## one NH₃ molecule on free-standing graphene with a single-ring six-atom vacancy cluster edged by 6 C-H groups (one H per rim carbon), physically adsorbed
r2SCAN+rVV10 results
distance dCM along the surface normal from the sheet's mid-plane to the centre of mass: 2.01 Å
lateral distance of the center of mass from the defect center: 0.00 Å
angle between the line from the molecule's N to the mean of its H and the normal that points away from the sheet: 0 degrees
Bader charge q of the molecule: 0.03 e
shortest distance from the molecule's H to the sheet's H: 2.50 Å
closest N(molecule)···H(sheet) contact: 2.63 Å

## one NO molecule on free-standing monolayer h-BN with a triangular nine-atom hole (six B and three N) whose 9 rim atoms each carry one H, in its physisorption well on the way in
r2SCAN+rVV10 results
distance dCM along the surface normal from the sheet's mid-plane to the centre of mass: 2.86 Å
lateral distance of the center of mass from the defect center: 1.87 Å
angle between the line from the molecule's N to its O and the normal that points away from the sheet: 34 degrees
Bader charge q of the molecule: -0.03 e
shortest distance from the molecule's N to the sheet's N: 2.91 Å
closest N(molecule)···H(sheet) contact: 2.58 Å

## CO (one molecule) on hexagonal bilayer SiO₂ (free-standing, no defects), transition-state structure for through-plane transport
r2SCAN+rVV10 results
distance dCM along the surface normal from the sheet's mid-plane to the centre of mass: 1.88 Å
angle between the line from the molecule's O to its C and the normal that points away from the sheet: 180 degrees
Bader charge q of the molecule: -0.02 e
shortest distance from the molecule's O to the sheet's O: 2.70 Å
closest C(molecule)···Si(sheet) contact: 3.09 Å
O-C bond length in the molecule: 1.133 Å

## one O2 molecule on free-standing monolayer 1H-WSe2 with two Se vacancies, one in each face and as close as they can be, dissociated and chemisorbed
r2SCAN+rVV10 results
remark: one such state, which may not be the lowest
distance dCM along the surface normal from the sheet's mid-plane to the centre of mass: 0.00 Å
lateral distance of the center of mass from the defect center: 0.00 Å
Bader charge of the molecule's atoms together: -2.18 e
closest O(molecule)···W(sheet) contact: 2.07 Å
O-O distance between the molecule's formerly bonded atoms: 2.343 Å
maximum displacement magnitude u_max among sheet atoms: 0.09 Å

## one HF molecule on free-standing monolayer 1H-WS2 with two S vacancies, one in each face and as close as they can be, physically adsorbed
r2SCAN+rVV10 results
remark: the molecule can also react with the sheet
distance dCM along the surface normal from the sheet's mid-plane to the centre of mass: 3.32 Å
lateral distance of the center of mass from the defect center: 0.01 Å
angle between the line from the molecule's F to its H and the normal that points away from the sheet: 180 degrees
Bader charge q of the molecule: -0.09 e
closest H(molecule)···W(sheet) contact: 2.92 Å
F-H bond length in the molecule: 0.946 Å

## one N2 molecule on free-standing monolayer 1H-MoS2 with one Mo vacancy, transition-state structure for through-plane transport
r2SCAN+rVV10 results
remark: the gas bonds to the opening on its way, and may stay there
distance dCM along the surface normal from the sheet's mid-plane to the centre of mass: 0.02 Å
lateral distance of the center of mass from the defect center: 0.59 Å
acute angle between the molecule's axis and the sheet's normal: 90 degrees
Bader charge q of the molecule: -0.35 e
closest N(molecule)···Mo(sheet) contact: 2.11 Å
N-N bond length in the molecule: 1.117 Å